DFT results

| Crystal | Symmetry | System | Theory | Remark | Result |
|---|---|---|---|---|---|
| RhPdBi$_4$ | #123 | - | DFT (LDA) | - | average DOS within approximately ±0.2 eV of the Fermi level 0.446 states/eV per atom |
| (110) MoCr surface | #221 | film thickness 10.5 Å | DFT-HSE06 | - | average DOS within approximately ±0.2 eV of the Fermi level 0.563 states/eV per atom |
| MgNi2Ga | P4/mmm | (110) surface, 6.2 Å film | DFT (LDA) | doubtful | average DOS within approximately ±0.2 eV of the Fermi level 0.723 states/eV per atom |
| Ru3Pt2Ni | Cm | (010) surface, 5.4 Å film | DFT-PBEsol | doubtful | average DOS within approximately ±0.2 eV of the Fermi level 1.548 states/eV per atom; maximum spin magnetic moment on a single atom 0.670 μB |
| CaMgAuIn | Cmc21 | (010) surface, 5.2 Å film | DFT-PBEsol | - | average DOS within approximately ±0.2 eV of the Fermi level 0.727 states/eV per atom |
| NbCr2Se6 | C2/m | - | r2SCAN+rVV10 | - | average DOS within approximately ±0.2 eV of the Fermi level 0.323 states/eV per atom; spin polarization near E$_F$ 40.48 %; maximum spin magnetic moment on a single atom 2.848 μB |
| (001) In$_5$Sn$_2$ surface | #12 | film thickness 22.1 Å | DFT-HSE06 | doubtful | average DOS within approximately ±0.2 eV of the Fermi level 0.425 states/eV per atom |
| (100) Cu$_2$ZnAl$_2$ surface | #59 | film thickness 8.1 Å | TM | - | average DOS within approximately ±0.2 eV of the Fermi level 0.355 states/eV per atom |
| (100) YFeSi surface | #129 | film thickness 8.0 Å | DFT-PBEsol | - | average DOS within approximately ±0.2 eV of the Fermi level 1.071 states/eV per atom; spin polarization near E$_F$ -32.98 %; maximum spin magnetic moment on a single atom 1.061 μB |
| L12 CrPt3 | Pm-3m | (311) surface, 3.5 Å film | DFT-HSE06 | - | average DOS within approximately ±0.2 eV of the Fermi level 0.425 states/eV per atom; spin polarization near E$_F$ 35.25 % |
| Cr$_2$B | - | (010) slab, roughly 7 angstroms thick | DFT (LDA) | - | average DOS within approximately ±0.2 eV of the Fermi level 1.166 states/eV per atom |
| (100) CaPd$_4$In$_2$ surface | #136 | film thickness 11.7 Å | DFT-HSE06 | - | average DOS within approximately ±0.2 eV of the Fermi level 0.322 states/eV per atom |